At the DFT (PBEsol) level, InAl₇N₈ (Pm, no. 6) (constrained to the GaAl₇N₈ lattice) shows a mean nearest-neighbour distance of 1.877 Å and an In-site bond length averaged over the 4 nearest neighbours of 2.083 Å.